First-principles data

Formula  Symmetry  Theory  Result
Tb<sub>3</sub>Mn<sub>2</sub>C<sub>6</sub>  P6<sub>3</sub>/m, no. 176  r²SCAN  rms displacement along one axis at 0 K (Tb) 0.032 Å; rms displacement along one axis at 0 K (Mn) 0.038 Å; rms displacement along one axis at 0 K (C) 0.057 Å
Cu<sub>2</sub>ScCrO<sub>4</sub>  P-3m1, no. 164  r2SCAN+U  rms displacement along one axis at 0 K (Cu) 0.050 Å; rms displacement along one axis at 0 K (Sc) 0.042 Å; rms displacement along one axis at 0 K (Cr) 0.036 Å; rms displacement along one axis at 0 K (O) 0.051 Å
Ni(VO)<sub>2</sub>(PO<sub>4</sub>)<sub>2</sub>  P2<sub>1</sub>/c, no. 14  r2SCAN+U  rms displacement along one axis at 0 K (Ni) 0.040 Å; rms displacement along one axis at 0 K (V) 0.037 Å; rms displacement along one axis at 0 K (P) 0.038 Å; rms displacement along one axis at 0 K (O) 0.057 Å
Rb2K2BeAs2  R-3m  r2SCAN+rVV10  rms displacement along one axis at 0 K (Rb) 0.058 Å; rms displacement along one axis at 0 K (K) 0.073 Å; rms displacement along one axis at 0 K (Be) 0.077 Å; rms displacement along one axis at 0 K (As) 0.055 Å
hexagonal Pd<sub>2</sub>Ge  P-62m, no. 189  r²SCAN  rms displacement along one axis at 0 K (Pd) 0.040 Å; rms displacement along one axis at 0 K (Ge) 0.042 Å
K<sub>8</sub>Bi<sub>2</sub>Se  Immm, no. 71  r2SCAN+rVV10  rms displacement along one axis at 0 K (K) 0.075 Å; rms displacement along one axis at 0 K (Bi) 0.042 Å; rms displacement along one axis at 0 K (Se) 0.062 Å
Ba2Ru3O10  C2/m  r²SCAN  rms displacement along one axis at 0 K (Ba) 0.038 Å; rms displacement along one axis at 0 K (Ru) 0.031 Å; rms displacement along one axis at 0 K (O) 0.059 Å
YCr<sub>2</sub>Al<sub>20</sub>  Fd-3m, no. 227  r²SCAN  rms displacement along one axis at 0 K (Y) 0.041 Å; rms displacement along one axis at 0 K (Cr) 0.040 Å; rms displacement along one axis at 0 K (Al) 0.055 Å
monoclinic Cs₃Sr₂USe₆  C2/m  r2SCAN+rVV10  rms displacement along one axis at 0 K (Cs) 0.049 Å; rms displacement along one axis at 0 K (Sr) 0.044 Å; rms displacement along one axis at 0 K (U) 0.030 Å; rms displacement along one axis at 0 K (Se) 0.046 Å
Sr2Hf3S8  C2/m  r2SCAN+rVV10  rms displacement along one axis at 0 K (Sr) 0.044 Å; rms displacement along one axis at 0 K (Hf) 0.035 Å; rms displacement along one axis at 0 K (S) 0.052 Å
Li2AlO(BO3)  P21/c  r²SCAN  rms displacement along one axis at 0 K (Li) 0.082 Å; rms displacement along one axis at 0 K (Al) 0.045 Å; rms displacement along one axis at 0 K (B) 0.054 Å; rms displacement along one axis at 0 K (O) 0.058 Å
YO(NO<sub>3</sub>) (yttrium oxide nitrate)  Pcca, no. 54  r2SCAN+rVV10  rms displacement along one axis at 0 K (Y) 0.035 Å; rms displacement along one axis at 0 K (N) 0.052 Å; rms displacement along one axis at 0 K (O) 0.063 Å